Simulation summary

We ran r2SCAN+rVV10 on the reaction Si-O + CH3OH → Si-OCH3 + H-O of one molecule with one Si-O bond in amorphous SiOCN containing 11 atomic percent hydrogen (modeled as Si40O40N18C10H14) (prior to exposure to the molecule, single site chosen for low TS energy: bond length 1.63 Å, attacked Si bound to 4 O, leaving O bound to 2 Si at 144° to the bond) (remark: the glass is a bond-switching model) and found that its partial charge of the attacked silicon from Bader analysis is 3.26 e and its q_Bader(leaving O) is -1.63 e.